Simulation summary

Task: estimate the r²SCAN+rVV10 result for the reaction WCl5 → WCl4* + Cl* (dissociative adsorption) on adsorbate-free Co(0001) (0.84 nm² supercell).
Answer: W-Cl distance at the transition state (a bond that the reaction breaks) 2.84 Å and lower bound on the transition state's imaginary frequency 73 cm-1

Task: estimate the r²SCAN+rVV10 with HSE06 band edges result for a Nb_{Bi} center in alpha-Bi₂Te₃ (best-case growth conditions for incorporation, μ_Nb = -0.74 eV and μ_Bi = 0 eV with the elemental standard states as zero) (remark: not checked against measurements).
Answer: formation energy with Fermi level at valence band top (charge +2) 0.23 eV, formation energy with Fermi level at valence band top (charge +1) 0.58 eV, formation energy with Fermi level at valence band top (charge 0) 1.06 eV, formation energy with Fermi level at valence band top (charge -1) 1.85 eV and formation energy with Fermi level in mid gap 1.00 eV

Task: estimate the DFT-r2SCAN result for lithium impurity atoms dissolved in RuSi [Pm3̄m] (chemical-potential range limited by precipitation of the pure elements or by vacancies forming spontaneously, without other compounds as competing phases) (remark: this method missed its lab check; may not be converged with the cell's size; this route is in doubt).
Answer: equilibrium activation energy of diffusion by Si vacancies, from its most stable site (Ru-rich) 2.72 eV and equilibrium activation energy of diffusion by Si vacancies, from its most stable site (Si-rich) 2.99 eV

Task: estimate the RPBE on r²SCAN+rVV10 geometries result for one Cd atom on free-standing monolayer 1H-WSe2 with two neighbouring Se vacancies in the upper face (remark: not checked against measurements; assumes that the spin changes freely).
Answer: barrier to pass through the sheet from where it lands (from above) 4.03 eV and barrier to pass through the sheet from where it lands (from below) 4.60 eV

Task: estimate the transition-state theory on r²SCAN+rVV10 with PBEsol's prefactor result for a single In adatom at a close-packed step of Ta(110) (remark: this method missed its lab check on barriers; the program warned about an electronic state; the slab's magnetism may be an artefact; only a scale, as the barrier is under 3 kT).
Answer: rate per path of hopping on the terrace (250 °C) 7.5e+10 s⁻¹ and rate per path of hopping on the terrace (400 °C) 1.4e+11 s⁻¹

Task: estimate the DD-PBE0 on HSE06 geometries result for a nearest-neighbor Ti_{Zr}–Fᵢ pair in monoclinic O₂Zr (charge -2, spin 1/2, about C1 symmetry, nucleus: Zr with 7 O at 2.08 to 2.25 Å, 3.39 Å from the atom with the most spin).
Answer: net spin on the atom (in its Voronoi cell) 0.004 electrons

Task: estimate the DFT-HSE06 result for a Se_{C} center in C [Fd3̄m] (spin state with total moment 1 μB for defect charge -1 and 0 μB for defect charge -2, metastable form of the defect at charge -1).
Answer: mass-weighted displacement ΔQ between the charge states (-1/-2) 1.93 amu^½ Å and largest displacement of an atom between the charge states (-1/-2) 0.29 Å

Task: estimate the DFT-HSE06 result for a Hᵢ center in zinc-blende CdTe (spin-polarized, total moment 1 μB at charge state 0 and 0 μB at charge state -1) (remark: one charge is never the lowest (negative U); such energies were too low in their lab check).
Answer: vertical photoionization energy (electron release from charge -1) 1.39 eV and vertical emission energy if radiative (hole capture at charge -1) 0.12 eV

Task: estimate the HISS result for a near-interfacial N_i defect in the SiO₂-on-Si(001) structure (model #2) (1.3 Å into Si from interface 1, 3 Si bonds at q = +1, 3 Si bonds at q = -1) (remark: one site in one model; includes a wider rearrangement of the stack; the defect moves or rebonds away from this site; the same calculation in HSE06 missed its lab check).
Answer: transition level above valence band of Si (+1/-1) 1.05 eV

Task: estimate the rev-vdW-DF2 on r²SCAN+rVV10 geometries result for the reaction Si-Si + H2S → Si-SH + H-Si of one molecule with one Si-Si bond in a-SiC:H with 42 at.% H (modeled as Si₄₀C₄₄H₆₀) (one 2.4 Å bond screened for low saddle-point energy, nearest neighbours 3 C plus 1 Si for the attacked Si and 3 C plus 1 Si for the leaving Si, whose remaining bonds lie 96°, 101° and 118° from this one) (remark: barely checked against measurements; the glass is a bond-switching model; other bonds change too; probably about 0.2 eV too low, to judge by coupled cluster on molecules).
Answer: transition-state energy (relative to the free gas and the empty glass) 0.89 eV and activation barrier (from the molecule's lowest state beside the bond) 1.15 eV

Q: What does r²SCAN on HSE06 geometries give for a nearest-neighbor Ag_{Zn}–Al_{Zn} pair in zincite (OZn) (charge +1, spin 1/2, about C1 symmetry, nucleus: Al with 4 O at 1.75 to 1.79 Å, part of the defect, 3.46 Å from the atom with the most spin)?
A: The quadrupole coupling eQVzz/h of ²⁷Al is -3.10 MHz and the net spin on the atom (in its Voronoi cell) is 0.000 electrons.

Q: What does rev-vdW-DF2 give for atomic N coadsorbed with 6.0 preadsorbed Cl atoms per nm² on Rh(111) (supercell area of 1.01 nm²) (remark: this method missed its lab check on clean surfaces)?
A: The formation energy (against NH3(g) and H2(g)) is 0.95 eV and the change in adsorption energy from the clean surface (positive if weaker) is 0.60 eV.

Task: estimate the r²SCAN molecular dynamics result for the recoil ejection of SiBr from the surface of clean Si(100)-p(2×2) (buckled dimers) + 3.4 HBr/nm² (single trajectory, recoil energy 19.03 eV, whole SiBr group kicked along the outward surface normal, 3 Si–Si bonds to the surface, group's Si atom 2.07 Å below the topmost atom, 1.18 nm² cell, 0 K).
Answer: force pulling the SiBr back (at 72.39 fs) 1.54 eV/Å, force pulling the SiBr back (at 84.35 fs) 1.27 eV/Å, force pulling the SiBr back (at 96.89 fs) 0.89 eV/Å, force pulling the SiBr back (at 109.94 fs) 0.56 eV/Å and force pulling the SiBr back (at 123.14 fs) 0.20 eV/Å

Q: What does ωB97M-V//ωB97X-D3(BJ) give for InCl₂(N(SiMe3)2) + e⁻ → InCl₂ + [N(SiMe3)2]⁺ (rearranged) + 2 e⁻, gas phase (hmds: bis(trimethylsilyl)amido) (remark: not checked against measurements)?
A: The thermochemical threshold energy at 0 K is 8.92 eV.

Task: estimate the LAK on r²SCAN geometries result for an O atom (bonded to 2 In and 2 Ga; 3.48 Å from the defect) at interstitial H (charge -1; as a hydroxyl; nearest metals Ga at 2.5 Å, Ga at 2.5 Å, Ga at 2.8 Å, In at 2.8 Å and In at 3.0 Å) in amorphous indium gallium zinc oxide with an atomic ratio of In:Ga:Zn = 1:2:1 (remark: such values missed their lab check; a learned potential made the glass; it may ionize in a larger cell; metals trap two of the electrons, and in HSE06 such forms are almost never as stable as charge +1; includes a lasting rearrangement of the glass).
Answer: quadrupole coupling C_Q of ¹⁷O 1.04 MHz

Task: estimate the r²SCAN+rVV10 result for one N2 molecule in amorphous Nb2O5 (at one cell's bottleneck, in a ring of 6 Nb and 6 O atoms, centred 2.14 Å from the nearest atom of the undisturbed glass, closest contact N to O 2.55 Å) (remark: a learned potential made the glass; bonds of the glass change).
Answer: length of the hop over the barrier 7.0 Å, largest net move of an atom of the glass in the hop over the barrier 0.6 Å, barrier of that single hop from its shallower side (at coarser settings) 0.84 eV and barrier of that single hop from its deeper side (at coarser settings) 1.17 eV

Task: estimate the rev-vdW-DF2 result for the Si₂H₆* → SiH₃SiH₂* + H* step on Si-terminated CoSi₂(111) at a 1,4-diisopropyl-1,4-diazabutadiene (iPr-dad) precoverage of 0.7 nm⁻² (1.49 nm² cell, iPr-dad: 1,4-diisopropyl-1,4-diazabutadiene).
Answer: Si-H distance in the transition state (breaking bond) 1.65 Å, magnitude of the transition state's imaginary frequency (rigid slab) 279 cm-1, net Bader charge on the adsorbate in the transition state -0.15 e and zero-point correction to the forward barrier -0.07 eV

Q: What does r²SCAN + one-dimensional multiphonon theory with HSE06 coupling give for a nearest-neighbor C_{Al}–V_{O} pair in alpha-Al₂O₃ [R3̄c] (spin state with total moment 0 μB for defect charge +1 and 1 μB for defect charge 0, metastable form of the defect at charge 0) (remark: one charge is never the lowest (negative U); other routes probably dominate; such values missed their lab check badly, and real capture can be far faster)?
A: The direct multiphonon capture cross-section at 300 K (hole capture at charge 0) is 1.7e-23 cm².

Q: What does DFT-HSE06 give for a nearest-neighbor P_{Si}–Ti_{Hf} pair in hafnon (HfO₄Si) (ground-state configuration in each charge state) (remark: not checked against measurements)?
A: The lowest principal value of the elastic dipole (positive if it expands the crystal) (charge +1, Fermi level at the valence band top) is -12.9 eV, the middle principal value of the elastic dipole (positive if it expands the crystal) (charge +1, Fermi level at the valence band top) is -12.5 eV and the highest principal value of the elastic dipole (positive if it expands the crystal) (charge +1, Fermi level at the valence band top) is -12.3 eV.

Task: estimate the PBEsol on rescaled r²SCAN geometries result for the nitrogen-oxygen complex with each atom occupying its own nickel vacancy in an off-centre position in NiSi [Pnma] (MnP-type structure, 96-site supercell) (remark: not checked against measurements; may include binding to the vacancies beside the guests; the two sharing one site, which wasn't tried, may be lower; the interaction reaches far, so further shells and periodic images may matter).
Answer: binding energy (of the most stable configuration found, positive if they attract) 1.618 eV

Q: What does DFT-r2SCAN give for Zr at the Cu(111)/C-terminated 3C-SiC(1̄1̄1̄) coincidence interface (most stable solute position, Γ = 1/0.72 atoms/nm², 13:9 interface supercell, twisted by 13.9°, SiC lattice strained -1.4% and -1.4%) (remark: an idealized interface, with no sites tried inside the SiC)?
A: The shortest Zr-C distance from the solute is 2.25 Å, the shortest Zr-Cu distance from the solute is 2.59 Å, the shortest Zr-Si distance from the solute is 2.76 Å, the Bader charge of the Zr solute is 1.83 e and the Voronoi volume of the Zr solute is 12.2 Å³.

Q: What does HSE06 on r²SCAN geometries give for a Zn atom (bonded to 4 O; 3.65 Å from the defect) at interstitial H (charge -1; as H on metal; nearest metals Zn at 1.7 Å, Zn at 1.8 Å, Zn at 1.9 Å, Ga at 3.5 Å and In at 3.5 Å) in amorphous indium gallium zinc oxide with an atomic ratio of In:Ga:Zn = 2:1:3 (remark: such values missed their lab check; a learned potential made the glass; usually not the lowest form at this charge; includes a lasting rearrangement of the glass; the sign means little, as η is near 1)?
A: The quadrupole coupling C_Q of ⁶⁷Zn is -16.9 MHz.

Q: What does RPBE on r²SCAN geometries give for Pd substituted at the Zr position in non-crystalline ZrB₂ (site average) (remark: not checked against measurements; a learned potential made the glass; some hops end in hardly any well; sites were chosen for an easy hop of the host's atom)?
A: The barrier to hop into a neighbouring Zr vacancy is 0.71 eV.

Q: What does HSE06 on r²SCAN geometries give for a Zn atom (bonded to 4 O; 1.98 Å from the defect) at an O vacancy with one H 4.0 Å away (charge -1; as H on metal; the missing O was bonded to 4 Zn; the metals nearest to the vacant site are In at 1.9 Å, Zn at 2.0 Å, Zn at 2.0 Å, Zn at 2.0 Å and In at 3.2 Å) in amorphous In-Zn mixed oxide with a molar In-to-Zn ratio of 1:5 (remark: such values missed their lab check; a learned potential made the glass; it may ionize in a larger cell; metals trap two of the electrons, and in HSE06 such forms are almost never as stable as charge +1)?
A: The quadrupole coupling C_Q of ⁶⁷Zn is -16.1 MHz.

Task: estimate the DFT-r2SCAN result for a Zn atom (bonded to 4 O; 3.73 Å from the defect) at an O vacancy with one H 3.7 Å away (charge -1; as H on metal; the missing O was bonded to 1 In, 1 Ga and 2 Zn; the metals nearest to the vacant site are Ga at 1.2 Å, Ga at 1.7 Å, Ga at 2.8 Å, Zn at 3.0 Å and In at 3.3 Å) in a-InGaZnO₄ (cooling rate 3 K/ps) (remark: not checked against measurements; a learned potential made the glass; it may ionize in a larger cell; metals trap two of the electrons, and in HSE06 such forms are almost never as stable as charge +1; without the cell's charged background, about 0.2 eV higher per unit of positive charge; with the core hole its sign may differ).
Answer: initial-state Zn 1s binding-energy shift (relative to its element's mean in the defect-free film) 0.00 eV and initial-state Zn 1s binding-energy shift (relative to the same atom without the defect) -0.16 eV

Q: What does CCSD(T)//ωB97X-D3(BJ) give for the gas-phase dissociative ionization e⁻ + GeEtCl3 → GeEtCl2 + Cl⁺ + 2 e⁻ (remark: not checked against measurements)?
A: The thermochemical threshold energy at 0 K is 16.96 eV.

Q: What does rev-vdW-DF2 give for a parallel bilayer of CdI2-type ZnBr2 on SnSe2 sliding from AbC AbC to AbC BcA stacking (site letters run upward, cations lowercase and anions uppercase, layers constrained to equal in-plane lattice constants) (remark: not checked against measurements)?
A: The lattice constant is 3.799 Å, the change in the electrostatic potential step (vacuum above minus below) is -14.6 mV and the switchable 2D polarization (half the magnitude of the change in the vertical dipole per area) is 0.065 pC/m.

Q: What does ωB97X-D3(BJ) give for the transition state of the gas-phase abstraction Ru(cod)(CO)3 + CH3 → Ru(cyclo[CH2CH2CHCHCH2CHCHCH])(CO)3 + CH4 (doublet path; cod: 1,5-cyclooctadiene)?
A: The magnitude of the imaginary frequency is 1537 cm-1, the total Hirshfeld charge on the first reactant's atoms is 0.03 e and the net spin population on the first reactant's atoms is 0.44.

Q: What does r²SCAN on HSE06 geometries give for a Moᵢ center in wurtzite GaN [P6₃mc] (q = +1, S = 1/2, approximately C_3v symmetry)?
A: The net spin on all the Ga atoms is 0.04 electrons, the net spin on all the Mo atoms is 0.77 electrons and the net spin on all the N atoms is 0.19 electrons.

Task: estimate the PBEsol with a finer k-mesh on r²SCAN+rVV10 geometries result for a shorted capacitor of polar (Pca21) ZrO2 (001) between Ti-ended TiN(111) electrodes (8 cation planes thick, rock-salt TiN strained to fit the film, abrupt single-domain model, polarization counted from cubic fluorite, with 1/2 O added and 1/2 H added for each outermost cation at its top interface, polarized away from the top interface) (remark: the same calculation in HSE06 missed its lab check; a band edge is near the Fermi level in r2SCAN+rVV10, so carriers may spill into the film; electrons in the film probably pin an interface's barrier).
Answer: electron barrier (interface that the polarization points away from) 0.69 eV, electron barrier (interface that the polarization points toward) 0.22 eV, hole barrier (interface that the polarization points away from) 3.17 eV and hole barrier (interface that the polarization points toward) 3.63 eV

Q: What does DFT-r2SCAN give for indium-doped Zn₂SnO₄ (P₄₁₂₂) with In substituting on 3.12% of Zn sites (7.7×10²⁰ cm⁻³) (supercell with periodic neutral dopants, first shell 6 O, lattice vectors of the undoped host (r2SCAN), local symmetry 2) (remark: not checked against measurements; another form is close in energy, and other methods may prefer it)?
A: The change from spin-orbit coupling in the Fermi level's depth in the band (undoped host with as many electrons in rigid bands) is 0.000 eV.

Q: What does DFT-r2SCAN give for a Ga atom (bonded to 5 O; 3.69 Å from the defect) at an O vacancy (charge 0; the missing O was bonded to 2 In and 1 Ga; nearest metals In at 1.6 Å, Ga at 1.6 Å, In at 2.3 Å, In at 3.2 Å and Ga at 3.5 Å) in amorphous In-Ga mixed oxide with a molar In-to-Ga ratio of 3:1 (remark: not checked against measurements; a learned potential made the glass; with the core hole its sign may differ)?
A: The initial-state Ga 1s binding-energy shift (relative to its element's mean in the defect-free film) is 0.15 eV and the initial-state Ga 1s binding-energy shift (relative to the same atom without the defect) is -0.02 eV.